Computed values

- YCu2AlGe [I4mm], at 5 GPa: DFT (r2SCAN) volume 16.2 A^3/atom
- C4H5NO4S [P-1], +1.5% biaxial strain parallel to (001): HSE06+D3 theoretical band gap 5.01 eV
- Cr2Mn3Al [P4/mmm]: DFT (r2SCAN) unit cell dimension a 2.807 Å, length of lattice vector c 8.524 Å, density 7.316 g/cm³, mean nearest-neighbour distance 2.395 Å, distance from manganese to the closest atom in its first coordination shell 2.347 Å, distance from Mn to its farthest first-shell neighbor 2.807 Å
- Co4NiSi5 [P4/m]: HISS (remark: doubtful) volume 10.4 A^3/atom
- ordered Mg0.25Hg0.75S0.5Se0.5 [R3m], +2% (0001) biaxial strain, out-of-plane dimension fixed: DFT (PBEsol) E_strain 7.790 meV atom⁻¹, average in-plane normal stress (+ tensile, − compressive) 2.307 GPa
- Ag4MoTe4 [I-42m]: hybrid DFT (HSE06) magnetic moment 0.22 Bohr magnetons per atom
- IrAuF6 [R-3]: LC-ωPBE magnetic moment 0.25 Bohr magnetons per atom
- ordered Pt2CdIn0.5Ga0.5 [P4/mmm]: DFT (r2SCAN) density 14.82 g/cm³, mean nearest-neighbour distance 2.774 Å, unit cell dimension a 2.974 Å, length of lattice vector c 30.15 Å, mean distance between the cadmium site and the 12 closest atoms 2.944 Å
- Co4Pd3Ni3 [P3m1]: optB86b-vdW electronic DOS in a window of about ±0.2 eV centered on the Fermi energy 1.173 states/eV per atom, spin polarization around the Fermi energy -68.62 %, maximum local spin moment 1.816 μ_B
- ordered WS1.5Se0.5 [Cm], +2.4% biaxial strain parallel to (100): r2SCAN+D3(BJ) distance from W to its farthest first-shell neighbor 2.546 Å, strain along the (100) plane normal -1.265 %
- Pt5Ni4Au [P4/mmm]: EAM (force field) (remark: without LO-TO splitting) maximum zone-center phonon frequency (no LO-TO splitting) 241 cm⁻¹
- KNaBeGeCl6 [R3], -2% biaxial strain parallel to (0001): DFT (PBEsol) electron band mass 1.17 mₑ
- V6GaIr [Pm-3]: DFT (PBEsol) E_f -0.38 eV/atom
- ordered ZnSe0.5S0.5 [Pmc2_1]: DSH optical absorption threshold at 10 per micron 4.582 eV, reflectance R at λ = 589 nm 16.88 %, RI at 589 nm 2.394, Im(ñ) at 589 nm 0.000, RI at 193 nm 3.115, Im(ñ) at 193 nm 1.690
- CaP4 [P2_1/c]: PET-OMAD-S+D3(BJ) (machine-learned potential) E_f -0.48 eV/atom
- double perovskite Ba2MgUO6, +3% biaxial strain parallel to (111): r2SCANh theoretical Eg (direct) 3.283 eV